DFT results

Crystal; Space group; System; Functional; Distance from Ca to its nearest atom (at the core, charge 0) [Å]; Löwdin charge of Ca (at the core, charge 0) [e]; Hirshfeld moment of Ca (at the core, charge 0) [μB]; Distance of its best site from the core's centre (charge 0) [Å]; Excess Voronoi volume of its best site in the clean core (charge 0) [%]
GaN; P6₃mc, hexagonal; Ca substituting for Ga at a c-type threading screw dislocation (TSD), Burgers vector [0001], line along [0001], lowest core structure found, one defect per 10.4 Å of line; r2SCAN meta-GGA; 2.27; 1.85; 0.02; 2.7; 0.9